Simulation summary

Within r2SCAN ΔSCF, the vacancy-germanium pair (v_N–Ge_Si) in beta-silicon nitride (charge -3, on the N site with 3 Si at 1.73 to 1.74 Å, atom: Si with 3 N at 1.76 to 1.81 Å and 1 Ge at 2.36 Å, 1.7 Å from the defect) (remark: such values missed their lab check; the frozen core may make Si's shifts 10 to 20% too large) is found to have a Si 2p core-level shift relative to the perfect crystal of -3.05 eV, an initial-state contribution to the Si 2p core-level shift relative to the perfect crystal of -2.49 eV and a final-state contribution to the Si 2p core-level shift relative to the perfect crystal of -0.56 eV.